Calculated properties

Compound & Space group & System & Theory & Remark & Result \\
\hline
rhombohedral Sc-Ni-Ir compound Sc$_4$NiIr$_2$ & R$\bar{3}$m, rhombohedral & - & r2SCAN meta-GGA & - & calculated bandgap 0.00 eV \\
tetragonal AsFSrZn (1 0 2) & P4/nmm, tetragonal & - & r2SCAN meta-GGA & on (102), next to As and Zn & r2SCAN E$_{act}$ for H$_2$_ads dissociation 1.13 eV; kinetic barrier to dissociative adsorption of H$_2$ gas with the r2SCAN meta-GGA 1.033 eV; r2SCAN TS energy for H$_2$ dissociation relative to the gas-phase molecule and clean surface 1.03 eV \\
magnesite (magnesium carbonate) & - & (10$\bar{1}$4)-oriented surface & HSE06, as a correction to r²SCAN+rVV10 & - & IP_HSE06 8.52 eV; depth of the HSE06 conduction band minimum below the vacuum level 1.34 eV \\
cubic strontium metagermanate & - & - & r2SCAN meta-GGA & - & elongation of the equilibrium crystal habit 1; degree of flatness of the equilibrium particle shape 1; surface area fraction of the dominant form on the equilibrium crystal shape 100 %; mean surface energy of the equilibrium morphology 1.004 J/m^2; 5 nm particle formation energy -2.350 eV per atom; sphericity of the Wulff shape 0.95 \\
cubic GdVF$_6$ (gadolinium vanadium fluoride) & Fm$\bar{3}$m, cubic & - & r²SCAN+U & - & calculated minimum direct energy gap 1.89 eV \\
rhombohedral Zn$_8$ScGa$_{15}$O$_{32}$ (zinc scandium gallium oxide) & R$\bar{3}$m, rhombohedral & - & r²SCANh & - & calculated bandgap 4.24 eV \\
orthorhombic Tl$_4$SnI$_6$ (thallium tin iodide) & Pbam, orthorhombic & - & HSE06 hybrid DFT & - & calculated minimum direct energy gap 2.76 eV; calculated E$_{gap}$ with SO coupling 2.14 eV \\
orthorhombic In$_2$Se$_2$SrTe$_2$ & F222, orthorhombic & - & HSE06 hybrid DFT & - & calculated minimum direct energy gap 2.51 eV \\
orthorhombic Fe-Ni-Al compound FeNi$_5$Al$_2$ & Cmmm, orthorhombic & - & r2SCAN meta-GGA & - & maximum magnetic moment on an individual atom 2.91 μB; spontaneous magnetization 0.54 T; absolute value of the spin polarization at E$_F$ 48 %; energy of the lowest non-ferromagnetic order relative to the ferromagnetic state 57 meV per magnetic atom \\
Nd2Nb3Si4 & Pnma & - & r2SCAN meta-GGA & - & average volume per atom 19.0 Å³/atom \\
orthorhombic CsSm$_2$CuSe$_4$ (cesium samarium copper selenide) & Cmcm, orthorhombic & - & r2SCAN meta-GGA & - & D$_{calc}$ 5.94 g/cm³; formation energy with respect to competing phases -17 meV atom⁻¹ \\
orthorhombic La-Cu-Al compound LaCu$_3$Al$_2$ & Cmmm, orthorhombic & - & r2SCAN meta-GGA & - & electrical resistivity of a square nanowire 8 nm wide at 300 K (r2SCAN) 22.8 μΩ·cm \\